Simulation summary

Compound; Symmetry; System; Method; Remark; DOS within ~0.2 eV of EF [states/eV per atom]
Rh3Pd; P4/mmm; (110) surface, 7.6 Å film; HISS; doubtful; 0.878